Computed values

With HSE06 (partly with r²SCAN force constants) + T-matrix and Boltzmann transport, we obtain for selenium incorporated on the germanium sublattice (Se_{Ge}) in zinc-blende Ge0.5Si0.5 (ordered model, charge +2, no free-carrier scattering) (remark: the same calculation in r2SCAN missed its lab check on dopants that give free carriers; from a small supercell, whose images affect the defect strongly; the real, disordered material conducts heat much less well) a lattice thermal conductivity κ_L (300 K, 1e17 defects/cm³) of 133 W/m-K, a lattice thermal conductivity κ_L (300 K, 1e18 defects/cm³) of 132 W/m-K, a κ_ph (T = 300 K, n_def = 1 × 10¹⁹ cm⁻³) of 128 W/m-K, a κ_ph (T = 300 K, N_def = 1 × 10²⁰ cm⁻³) of 100 W/m-K and a lattice part of the thermal conductivity at 300 K with 1 × 10²¹ defects per cm³ of 45.6 W/m-K.

With HSE06 (partly with r²SCAN force constants) + T-matrix and Boltzmann transport, we obtain for interstitial F in diamond-cubic Ge in Fd-3m (charge -1, no free-carrier scattering) (remark: the same calculation in r2SCAN missed its lab check on dopants that give free carriers) a lattice thermal conductivity κ_L (300 K, 1e17 defects/cm³) of 66.5 W/m-K, a lattice thermal conductivity κ_L (300 K, 1e18 defects/cm³) of 66.2 W/m-K, a κ_ph (T = 300 K, n_def = 1 × 10¹⁹ cm⁻³) of 64.2 W/m-K, a κ_ph (T = 300 K, N_def = 1 × 10²⁰ cm⁻³) of 54.3 W/m-K and a lattice part of the thermal conductivity at 300 K with 1 × 10²¹ defects per cm³ of 34.3 W/m-K.